First-principles data

When the etch step (*Si)(*SiH)SiBr2 + HBr(g) → (*SiH)SiBr3 + *SiH (HBr breaking the Si-Si back bond; once the site has reacted with 1 HBr) on Si(110) surface with each topmost Si atom bonded to one H atom (lateral cell size: 1.25 nm²) is calculated with r2SCAN+rVV10, the Si-Br distance at the transition state (a bond that the reaction forms) is 2.71 Å, the Si-H distance at the transition state (a bond that the reaction forms) is 2.57 Å, the bromine–hydrogen separation in the transition state for the bond that breaks is 1.53 Å and the TS bond distance of the Si–Si bond cleaved in the reaction is 3.86 Å.